First-principles data

crystal & system & theory & ⁶⁹Ga nuclear quadrupole coupling eQV_zz/h [MHz] & spin density integrated over the atom's Voronoi cell [electrons] \\
\hline
GaN & Ga antisite on the N site, charge -1, spin 1/2, about Cs symmetry, nucleus: Ga with 4 Ga at 2.20 to 2.26 Å, part of the defect and with the most spin & r2SCAN on HSE06 geometries & 74.6 & 0.329 \\